## LiCaAl₃N₄ (I4₁/a), element: Ca
r²SCAN, harmonic results
one-dimensional root-mean-square displacement of calcium at 298 K from r2SCAN: 0.114 Å